First-principles data

[ωB97M-V/SMD//B3LYP-D4] fourth transition state in the aqueous cleavage of the Si-N bond of SiF3-NHSiH3 (a cluster model of silicon nitride) by F⁻, 6 further explicit waters, etchant at 1 mol/L, associative path; at this point: 2 H transfers: Si–N(leaving group) Wiberg bond index = 0.43, IAO charge on the central Si atom = 1.97 e, IAO partial charge of the leaving nitrogen atom = -0.94 e
[ωB97M-V/SMD//B3LYP-D4] fourth transition state in the aqueous cleavage of the Si-N bond of SiF3-NHSiH3 (a cluster model of silicon nitride) by acid hydrolysis with H3O⁺, 2 further explicit waters, etchant at 1 mol/L, associative path; at this point: Si-O breaks and H transfer: Si–N(leaving group) Wiberg bond index = 0.49, IAO charge on the central Si atom = 1.99 e, IAO partial charge of the leaving nitrogen atom = -0.93 e
[ωB97M-V/SMD//B3LYP-D4] the third intermediate in the aqueous cleavage of the Si-N bond of Si(NHSiH3)(NH2)2-NHSiH3 (a cluster model of silicon nitride) by HF with HCl, 3 further explicit waters, etchant at 1 mol/L, its parts already together, associative path; at this point: adduct: Si–N(leaving group) Wiberg bond index = 0.43, IAO charge on the central Si atom = 1.77 e, IAO partial charge of the leaving nitrogen atom = -0.92 e
[ωB97M-V/SMD//B3LYP-D4] the third intermediate in the aqueous cleavage of the Si-N bond of SiF3-N(SiH3)2 (a cluster model of silicon nitride) by water (helped by acetic acid), 3 further explicit waters, etchant at 1 mol/L, associative path; at this point: adduct: Si–N(leaving group) Wiberg bond index = 0.42, IAO charge on the central Si atom = 1.99 e, IAO partial charge of the leaving nitrogen atom = -1.10 e, Wiberg bond index of the newly formed Si–O bond = 0.74
[ωB97M-V/SMD//B3LYP-D4] fourth intermediate in the aqueous cleavage of the Si-N bond of Si(NH2)F2-N(SiH3)2 (a cluster model of silicon nitride) by HF with HCl, 3 further explicit waters, etchant at 1 mol/L, its parts already together, associative path; at this point: adduct: Si–N(leaving group) Wiberg bond index = 0.46, IAO charge on the central Si atom = 1.91 e, IAO partial charge of the leaving nitrogen atom = -1.08 e, Wiberg bond index of the newly formed Si–O bond = 0.56
[ωB97M-V/SMD//B3LYP-D4] transition state 1 of the Si(NH2)3-NH2 + OH⁻ reaction in water (Si-N cleavage, silicon nitride cluster model), 2 further explicit waters, etchant at 1 mol/L, associative path; at this point: Si-O forms and H transfer: Si–N(leaving group) Wiberg bond index = 0.74, IAO charge on the central Si atom = 1.71 e, IAO partial charge of the leaving nitrogen atom = -1.07 e, Wiberg index for the partially formed Si-O bond = 0.18
[ωB97M-V/SMD//B3LYP-D4] third transition state in the aqueous cleavage of the Si-N bond of Si(NH2)F2-N(SiH3)2 (a cluster model of silicon nitride) by F⁻ with NH4⁺, 3 further explicit waters, etchant at 1 mol/L, its parts already together, associative path; at this point: Si-O forms and H transfer: Si–N(leaving group) Wiberg bond index = 0.72, IAO charge on the central Si atom = 1.94 e, IAO partial charge of the leaving nitrogen atom = -1.34 e, Wiberg index for the partially formed Si-O bond = 0.06
[ωB97M-V/SMD//B3LYP-D4] third TS of H2F3⁻-induced Si–N bond scission in aqueous Si(NH2)(OH)2-N(SiH3)2 (a molecular model of silicon nitride), 3 further explicit waters, etchant at 1 mol/L, associative path; at this point: 2 H transfers: Si–N(leaving group) Wiberg bond index = 0.50, IAO charge on the central Si atom = 1.85 e, IAO partial charge of the leaving nitrogen atom = -1.22 e